Computed values

Al2 Co1 Ru1 (space group P4/mmm) by DFT-PBE → density 7.016 g/cm³, mean distance to the nearest neighbour 2.531 Å, lattice constant a 2.943 Å, lattice constant c 5.847 Å, mean distance from the Ru site to its 14 nearest neighbours 2.726 Å
Ba3 O9 Sn2 Zr1 (space group P-3m1) by rigid-ion Morse (force field) → volume 14.3 Å³/atom
Fe1 Mo2 (space group P-3m1), P-3m1 order with 67% unlike pairs by PET-OMat-S (machine-learned potential) → formation energy 0.16 eV/atom
Co6 Fe2 Ni1 Si3 (space group I4/mmm), +2% uniaxial strain along [100], other dimensions held by vdW-DF-cx → net magnetic moment 1.00 μB/atom